Computed values

- reaction Al(N(CH3)2)3* → Al(N(CH3)2)2* + N(CH3)2* on Al-terminated θ-CuAl2(001) precovered with 8.2 Cl per nm², 1.83 nm² cell: harmonic transition-state theory on optB88-vdW//rev-vdW-DF2 (remark: the same calculation in rev-vdW-DF2 missed its lab check on clean surfaces' barriers; the surface itself rearranges; the layer rearranges into a higher form than its reference, and a lower one may exist; getting through the layer probably has a higher barrier; only an estimate, as no saddle converged; may be too fast, as any rise to the separated fragments isn't counted) log10 k_fwd (s⁻¹) at 200 °C -5.3, log10 k_fwd (s⁻¹) at 300 °C -3.0, log10 k_fwd (s⁻¹) at 400 °C -1.3, log10(reaction probability per collision from the gas) at 300 °C, site blocking by the layer ignored -11.8